First-principles data

vacuum-separated HfO2 (111) slab containing 5 cation layers and constructed from the monoclinic structure (space group P21/c), 1 O per face in a 49 Å² surface unit cell, each replaced with 2 F; r²SCAN+rVV10 (remark: not checked against measurements); average Bader charge per cation in cation layer 1 from each surface, both sides averaged: 2.66 e; average Bader charge per cation in cation layer 2 from each surface, both sides averaged: 2.65 e; average Bader charge per cation in cation layer 3 from each surface, both sides averaged: 2.65 e